{"compound": "monoclinic Fe5Ni", "space_group": "C2/m, no. 12", "system": "(010) slab, d_slab = 7.3 Å", "method": "DFT-PBEsol", "remark": "not the ground state; doubtful", "near-Fermi-level density of states (DOS, window half-width ≈ 0.2 eV) [states/eV per atom]": 1.205}
{"compound": "rhombohedral Ir3Zn2", "space_group": "R-3m, no. 166", "system": "(10-11) slab, d_slab = 7.1 Å", "method": "DFT-r2SCAN", "near-Fermi-level density of states (DOS, window half-width ≈ 0.2 eV) [states/eV per atom]": 0.857}
{"compound": "tetragonal MgZr3Ti2", "space_group": "P4/mmm, no. 123", "system": "(110) slab, d_slab = 4.3 Å", "method": "r2SCAN+SOC", "near-Fermi-level density of states (DOS, window half-width ≈ 0.2 eV) [states/eV per atom]": 1.075}
{"compound": "tetragonal PrIr2Ge2", "space_group": "P4/nmm, no. 129", "method": "DFT-PBEsol", "near-Fermi-level density of states (DOS, window half-width ≈ 0.2 eV) [states/eV per atom]": 1.662, "spin polarization around the Fermi energy [%]": 71.11, "max. atomic spin moment ms [Bohr magnetons]": 1.866}
{"compound": "orthorhombic NaNiO2", "space_group": "Pmmn, no. 59", "system": "(010) slab, d_slab = 11.3 Å", "method": "DFT-HSE06", "near-Fermi-level density of states (DOS, window half-width ≈ 0.2 eV) [states/eV per atom]": 0.207}
{"compound": "V4Rh5", "system": "(100) slab, thickness ≈ 8 Å, indexed as {110} in the underlying cubic cell", "method": "HSE12", "near-Fermi-level density of states (DOS, window half-width ≈ 0.2 eV) [states/eV per atom]": 0.578}
{"compound": "rhombohedral Co3NiO8", "space_group": "R-3m, no. 166", "system": "2D sheet, 2 monolayers", "method": "DFT (LDA)", "near-Fermi-level density of states (DOS, window half-width ≈ 0.2 eV) [states/eV per atom]": 0.723, "spin polarization around the Fermi energy [%]": -54.18, "max. atomic spin moment ms [Bohr magnetons]": 0.666}
{"compound": "Fe2Pd8Sb", "space_group": "C2/m", "system": "(001) surface, 11.8 Å film", "method": "DFT-PBEsol", "near-Fermi-level density of states (DOS, window half-width ≈ 0.2 eV) [states/eV per atom]": 0.713, "spin polarization around the Fermi energy [%]": -45.17, "max. atomic spin moment ms [Bohr magnetons]": 3.362}
{"compound": "tetragonal Ni2AgAl3", "space_group": "P4/mmm, no. 123", "system": "(110) slab, d_slab = 8.1 Å", "method": "DFT-r2SCAN", "near-Fermi-level density of states (DOS, window half-width ≈ 0.2 eV) [states/eV per atom]": 0.449}
{"compound": "orthorhombic Ni5GeAs2", "space_group": "Immm, no. 71", "method": "DFT (LDA)", "near-Fermi-level density of states (DOS, window half-width ≈ 0.2 eV) [states/eV per atom]": 0.697}
{"compound": "tetragonal MgZr5Zn4", "space_group": "P4/mmm, no. 123", "method": "DFT-HSE06", "near-Fermi-level density of states (DOS, window half-width ≈ 0.2 eV) [states/eV per atom]": 0.259}
{"compound": "Ti2RuCoSi2", "space_group": "Pmn21", "system": "(100) surface, 5.7 Å film", "method": "r2SCAN+rVV10", "near-Fermi-level density of states (DOS, window half-width ≈ 0.2 eV) [states/eV per atom]": 0.455}
{"compound": "LaZn2In", "system": "(001) film, about 8 Å thick (on the ordered crystal's own axes)", "method": "DFT-HSE06", "near-Fermi-level density of states (DOS, window half-width ≈ 0.2 eV) [states/eV per atom]": 0.536}
{"compound": "trigonal Fe3Co2Pt", "space_group": "P-3m1, no. 164", "system": "(10-10) slab, d_slab = 10.5 Å", "method": "DFT-PBEsol", "near-Fermi-level density of states (DOS, window half-width ≈ 0.2 eV) [states/eV per atom]": 0.853, "spin polarization around the Fermi energy [%]": -61.45}
{"compound": "monoclinic Ag5F6", "space_group": "C2/m, no. 12", "system": "(010) slab, d_slab = 9.7 Å", "method": "HISS", "near-Fermi-level density of states (DOS, window half-width ≈ 0.2 eV) [states/eV per atom]": 0.335}
{"compound": "monoclinic FeIr2", "space_group": "C2/m, no. 12", "system": "(100) slab, d_slab = 9.3 Å", "method": "HSE12s", "remark": "not the ground state", "near-Fermi-level density of states (DOS, window half-width ≈ 0.2 eV) [states/eV per atom]": 0.421, "spin polarization around the Fermi energy [%]": 7.80, "max. atomic spin moment ms [Bohr magnetons]": 3.795}